Within r2SCAN, In on an Al site at the Σ5 (310)[001] symmetric tilt grain boundary of θ-phase CuAl2 (solute at the most compressed Al site of the GB, 1 atom per 0.91 nm²) (remark: not checked against measurements) is found to have a segregation energy from a substitutional site in bulk CuAl2 (negative if bound) of 0.49 eV. Ta substituting for Cu at the coincidence interface of Al-terminated θ-CuAl2(001) with O-terminated α-quartz SiO2(0001) (one solute atom per 1.08 nm², matched at 3:5 surface cells, rotated by 15°, SiO2 strained by 3.5% and -0.4%) was studied in r2SCAN (remark: not checked against measurements; an idealized interface, with no sites tried inside the SiO2; the partner has distorted), where its segregation energy from a substitutional site in bulk CuAl2 (negative if bound) (most stable site) equals -1.31 eV. Within PBEsol, Mg on the Al site at the CSL interface between Al-terminated θ-CuAl2(001) and TiN(001) (Γ = 1/0.72 atoms/nm², 1:4 interface supercell, twisted by 0°, TiN lattice strained 0.3% and 0.3%) (remark: not checked against measurements; an idealized interface, with no sites tried inside the TiN) is found to have a segregation energy from a substitutional site in bulk CuAl2 (negative if bound) (most stable site) of -0.08 eV. Within r2SCAN, Al substituting for Cu at the coincidence interface of Al-terminated θ-CuAl2(001) with Ta-terminated WC-type TaN(0001) (Cu replaced by an antisite 3.2 Å from the interface, coverage one antisite per 1.08 nm², 3 and 15 surface cells matched, relative rotation 15°, TaN strained 0.1% and -3.7%) (remark: not checked against measurements; an idealized interface, with no sites tried inside the TaN; the antisite atom relaxes over 1 Å off that site) is found to have a segregation energy from a substitutional site in bulk CuAl2 (negative if bound) of 0.07 eV.